Formula, Symmetry, Theory, E_f [eV per atom], measured
La₂O(IO₃)(IO₄), "Pc, No. 7", r2SCAN+rVV10, -1.88, -
KHg₂, "Imma, No. 74", r²SCAN, -0.30, "formation enthalpy = -18.5 kcal/mol, or -0.267 eV/atom (orthorhombic, 298 K)"